DFT results

crystal; symmetry; functional; calculated VBM–CBM gap [eV]
ordered InAs0.125P0.125Sb0.75; Imm2; DFT-r2SCAN; 0.00